DFT results

B20 cobalt monogermanide [P2₁3, no. 198], shear strain of +5.4% between the [001] and [110] directions by DFT (LDA) => E_strained − E_unstrained 10.43 meV/atom, τ_shear 5.294 GPa